With HSE06+rVV10 on r²SCAN+rVV10 geometries, we obtain for single Ti adatom on suspended monolayer 1H (trigonal prismatic) MoS₂ with one Mo site occupied by Nb (where it lands, in a periodic sheet of 81 atoms) a highest filled level relative to the vacuum (on the atom's side) of -4.52 eV and a lowest empty level relative to the vacuum (on the atom's side) of -3.66 eV.